First-principles data

At the hybrid DFT (HSE06) level, monoclinic CoSrTeO5 (C2/c) shows a calculated band gap of 2.73 eV.
According to hybrid DFT (HSE06), Tl_Sn (site 3 of 3) in triclinic Sn3Ge4 (P-1) (1 in 12) (remark: doubtful: it includes the strain energy of another functional's geometry) has a substitution energy of 0.89 eV.
According to r²SCAN+rVV10+SOC, monoclinic PbAl7Cu4Ca (C2) (close pair) (remark: doubtful: it includes the strain energy of another functional's geometry) has an interaction energy of the pair (negative for attraction) of 0.038 eV.
According to DFT (LDA), Sb substituting for As (site 5 of 5) in In5Al3P3As5 (Pm) (1 in 10) has a calculated widest gap near the Fermi level of 0.410 eV and a calculated gap between filled and empty levels of 0.410 eV.
According to DFT (PBEsol), the (10-10) surface of CaZnSn (P63mc) (8.0 Å film) has a surface energy of 1.25 J/m2.
At the WC level, the (110) facet of monoclinic ferrous fluoride (FeF2) (C2/m) (9.2 Å film) (remark: not the ground state) shows an electron affinity of 4.41 eV.
According to DFT (r2SCAN), Ca_Ta in tetragonal MoTaN (P4/nmm) (1 in 8) has a density of states within about 0.4 eV of the Fermi level of 0.253 states/eV per atom.
According to DFT (PBEsol), the (100) facet of tetragonal ZrNiGeAs (P4/nmm) (5.6 Å film) has a work function of 4.47 eV.
According to LDA (VWN), Cu_Pd^{0} (next to 4 Cu and 8 Pd) in tetragonal CuPd6Nb (P4/mmm) (32-atom cell) has a density of states within about 0.4 eV of the Fermi level of 0.718 states/eV per atom.
At the DFT (r2SCAN) level, orthorhombic Na2RbAs (Pmmn) shows a mean electron mass of 0.12 m_e.
According to rev-vdW-DF2, a sheet of PtNb2S6 (C2/m) (2 layers) has a cleavage energy of 0.39 J/m2.
According to HISS+SOC, monoclinic Al3CuNiPdZrHf2 (Pm) has a density of states within about 0.4 eV of the Fermi level of 0.402 states/eV per atom.